Calculated properties

A neutral Rbᵢ center in RbGeSbBr₆ [P312] (27-atom cell) was studied in DFT-HSE06 (remark: doubtful: the cell's symmetry or starting geometry may have kept it from a lower structure), where its largest shift of a host atom equals 0.515 Å.

A neutral Teᵢ center in Pb₂SnSeTe₂ [P3m1] (24-atom cell) was studied in DFT-r2SCAN, where its largest shift of a host atom equals 0.841 Å.

A neutral Cᵢ center in Y₃PtGa₃Sn₂ [P31m] (27-atom cell) was studied in DFT-r2SCAN, where its largest shift of a host atom equals 0.402 Å.

Within DFT-r2SCAN, a neutral Znᵢ center in La₂Zn₄Ga₃Sn [P4̄m2] (30-atom cell) is found to have a largest shift of a host atom of 0.956 Å.